{"formula": "WRu12", "sg": "Im-3", "xc": "r²SCAN", "computed bandgap [eV]": 0.00}
{"formula": "Ti3Fe", "sg": "Cmcm", "xc": "GGA-PBEsol", "density of states within about 0.4 eV of the Fermi energy [states/eV per atom]": 1.310}
{"formula": "Ru4Sb3AsS4", "sg": "P1", "xc": "AK13", "remark": "doubtful", "hole effective mass m_h* harmonically averaged over directions [m₀]": 0.737}
{"formula": "MgSnZn2O4", "sg": "Cm", "case": "(010) slab, 6.7 Å film", "xc": "HSE12", "ionisation energy [eV]": 5.33}
{"formula": "WMo2STe4Se", "sg": "Cm", "xc": "HSE", "computed bandgap [eV]": 1.34}
{"formula": "La8Ge5Sn", "sg": "I-4", "case": "As substituting for Ge (site 1 of 2), 1 in 10", "xc": "r²SCAN", "density of states within about 0.4 eV of the Fermi energy [states/eV per atom]": 0.548}
{"formula": "Mg2Cd3Se2Te3", "sg": "Cm", "xc": "HSE", "computed min. direct gap [eV]": 1.929}
{"formula": "Pd2Te3", "sg": "P-3m1", "case": "neutral tellurium self-interstitial (Te_i), 30-atom cell, Te-rich", "xc": "GGA-PBEsol", "formation enthalpy [eV]": 1.69}
{"formula": "Zn7Al", "sg": "Fm-3m", "case": "neutral Al-on-Zn antisite (next to 2 Al and 10 Zn), 32-atom cell", "xc": "DFT-LDA", "density of states within about 0.4 eV of the Fermi energy [states/eV per atom]": 0.312}
{"formula": "LiYPtGe", "sg": "F-43m", "xc": "DFT-LDA", "computed bandgap [eV]": 0.51}
{"formula": "Ti3VO8", "sg": "Immm", "xc": "GAM", "remark": "doubtful: it includes the strain energy of another functional's geometry", "VO2–TiO2 mixing energy (Pnnm endmembers as reference) [meV per atom]": 25.74}
{"formula": "Ba2SrAg", "sg": "Pnma", "case": "(100) slab, 8.5 Å film", "xc": "GGA-PBEsol", "WF [eV]": 2.33}
{"formula": "SrAg5Se4", "sg": "Immm", "case": "(100) surface, 8.4 Å film", "xc": "DFT-LDA", "E_vac − E_CBM [eV]": 4.35}
{"formula": "HfPt6Cu", "sg": "P4/mmm", "xc": "GGA-PBEsol", "density of states within about 0.4 eV of the Fermi energy [states/eV per atom]": 0.769}
{"formula": "antimony telluride", "sg": "P-3m1", "case": "2D sheet, 1 layer", "xc": "r²SCAN+D4", "remark": "doubtful: it includes the strain energy of another functional's geometry", "formation energy from the elements [eV atom⁻¹]": -0.08}
{"formula": "PbSn2HgSe4", "sg": "P2/m", "xc": "HSE", "computed bandgap [eV]": 0.00}
{"formula": "ZrNbSb", "sg": "Pnma", "case": "neutral antimony monovacancy (VSb), 24-atom cell, from the pure elements", "xc": "r²SCAN", "formation enthalpy [eV]": 4.16}
{"formula": "SrCa2Cu9", "sg": "C2/m", "case": "(100) slab, 12.6 Å film", "xc": "HISS", "remark": "doubtful: it includes the strain energy of another functional's geometry", "surface energy γ [J/m²]": 0.79}
{"formula": "SrPtGa", "sg": "P-6m2", "case": "silicon substitutional on gallium (SiGa), 1 in 8", "xc": "SCAN", "density of states within about 0.4 eV of the Fermi energy [states/eV per atom]": 0.607}
{"formula": "MnFe2Si", "sg": "Fm-3m", "case": "Zn substituting for Mn, 12.5% Zn", "xc": "WC", "density of states within about 0.4 eV of the Fermi energy [states/eV per atom]": 0.731, "electron spin polarization in an energy window around E_F [%]": 74.69, "total magnetization of the cell [μB]": 19, "max. atomic spin moment m_s [μB]": 2.438}
{"formula": "Au2Cu2Sn", "sg": "P4/mbm", "case": "(100) surface, 6.9 Å film", "xc": "PET-OMat-S (machine-learned potential)", "surface energy γ [J/m²]": 0.78}
{"formula": "Ag5InSn", "sg": "P4/mmm", "case": "neutral tin monovacancy (VSn), 28-atom cell", "xc": "TM", "remark": "doubtful", "density of states within about 0.4 eV of the Fermi energy [states/eV per atom]": 0.366}
{"formula": "YAgSSe", "sg": "P21", "case": "phosphorus substitutional on selenium (PSe), 1 in 8", "xc": "HSE", "computed width of the largest electronic gap close to E_F [eV]": 1.673, "computed energy gap between occupied and unoccupied states [eV]": 0.000}
{"formula": "magnesium metasilicate ilmenite", "case": "iridium substitutional on silicon (IrSi), 1 in 14", "xc": "BLYP", "remark": "doubtful: it includes the strain energy of another functional's geometry", "substitution energy [eV]": 6.35}